## Pd$_{7}$V(100) surface (#139), 7.7-Å-thick slab
PBEsol results
calculated bandgap energy: 0.00 eV